Simulation summary

Ti-O bond-breaking step in the wet etch of Ti(OH)<sub>3</sub>-OSi(OH)<sub>3</sub> (cluster model of Ti silicate) by aqueous H<sub>2</sub>O<sub>2</sub> (O-O bond retained), 3 additional explicit water molecules, 1 M etchant, pathway in which the metal first binds the incoming group | ωB97M-V/SMD//B3LYP-D4 (remark: this method missed its lab check; the change with temperature is unreliable; the metal has fewer neighbors than in many solids, so may react far more easily than its film; the metal may hold too few waters; ωB97M-V's barriers on metals are below measured ones; forms with a further bridge, which can be much lower, were left out) | Gibbs energy barrier at 80 °C (largest rise from the reactants or any minimum reached first): 41.8 kJ/mol | log10 of the Eyring rate per bond in s⁻¹ (80 °C, 1 mol/L of etchant): 6.7